{"compound": "Sc2MnFeRu2", "space_group": "Ama2", "system": "(110) surface", "method": "r²SCAN", "E_vac − E_F [eV]": 3.55}
{"compound": "K8CaSc6GeS16", "space_group": "P2/m", "system": "(221) surface", "method": "r²SCAN", "ionization potential [eV]": 4.77}
{"compound": "SrSn2Sb2As2", "space_group": "R-3m", "method": "r²SCAN", "formation energy from the elements [eV atom⁻¹]": -0.45}
{"compound": "V2AlAs3", "space_group": "P63/mcm", "method": "r2SCAN+rVV10", "volume per atom [A^3/atom]": 17.1}